HfO₂ (monoclinic, (010) orientation) between TiN(001) electrode layers, mean line of the regular Hf atoms 3 to 5.5 Å from the metal in the monoclinic HfO2(010) in a stack / PBEsol on r2SCAN geometries (remark: one small model of the interface; the stack has a lower, rebuilt form; the frozen core made Hf's shifts 21% too large in test molecules) / 1σ site-to-site variation in initial-state ΔBE(Hf 4f): 0.33 eV
orthorhombic Hf₀.₅Zr₀.₅O₂(100)/amorphous SiO₂ stack, mean line of the regular Hf atoms inside the orthorhombic Hf0.5Zr0.5O2 in a stack / PBEsol on HSE06 geometries (remark: one small model of the interface; the alloy is an ordered stand-in; the frozen core made Hf's shifts 21% too large in test molecules) / 1σ site-to-site variation in initial-state ΔBE(Hf 4f): 0.10 eV